Calculated properties

bare Rh(111), N atom (in C2H6NSi; bonded to 2 C and Si) of reacted SiH3(NMe2) (split into C2H6NSi (on Rh) and 3 × H (on Rh)), coverage 1.01 per nm² | r²SCAN ΔSCF on r²SCAN+rVV10 geometries (remark: not checked against measurements; other products may be lower) | core-level N 1s binding-energy shift (relative to N bonded to 2 C and Si in gaseous SiH3(NMe2), after adding the adsorbate-free surface's work function) -0.90 eV | initial-state part of the N 1s shift (relative to N bonded to 2 C and Si in gaseous SiH3(NMe2), after adding the adsorbate-free surface's work function) 1.54 eV | final-state (screening) part of the N 1s shift (relative to N bonded to 2 C and Si in gaseous SiH3(NMe2), after adding the adsorbate-free surface's work function) -2.44 eV
Si4O5N2 on Si(001), N atom (bonded to 3 Si at 1.73 to 1.77 Å; 4.1 Å into the amorphous Si4O5N2 from the interface) in a stack | r²SCAN ΔSCF on HSE06 geometries (remark: atoms' shifts narrowly missed their lab check; one small model of the interface) | core-level shift (CLS) of N 1s from its mean binding energy at interior sites of the amorphous Si4O5N2 0.31 eV
am-Al2O3 with a surface OH concentration of 7.2 per nm², N atom (bonded to N and C, and to Al of the surface) of intact adsorbed benzotriazole, surface coverage 0.90 nm⁻² | r²SCAN ΔSCF on r²SCAN+rVV10 geometries (remark: not checked against measurements; one small patch, and a learned potential made the glass; the surface is metastable, as it has a lower form) | core-level N 1s binding-energy shift (relative to N bonded to N and C in gaseous benzotriazole) 0.28 eV | initial-state part of the N 1s shift (relative to N bonded to N and C in gaseous benzotriazole) 1.40 eV | final-state (screening) part of the N 1s shift (relative to N bonded to N and C in gaseous benzotriazole) -1.12 eV
SiO2 on Si3N4, N atom (bonded to 1 H at 1.03 Å and 3 Si at 1.81 to 2.06 Å; 4.8 Å from the defect's centre; 3.2 Å into the amorphous Si3N4 from the interface) at an N vacancy (charge +1; 5.8 Å into the amorphous Si3N4 from the interface) in a stack | PBEsol ΔSCF on HSE06 geometries (remark: atoms' shifts narrowly missed their lab check; one small model of the interface; atoms move off their sites) | N 1s core-level shift (CLS) referenced to the same atom in the defect-free cell 1.98 eV | N 1s initial-state shift referenced to the same atom without the defect 2.59 eV | core-hole screening contribution to the N 1s shift with respect to the same atom in the absence of the defect -0.61 eV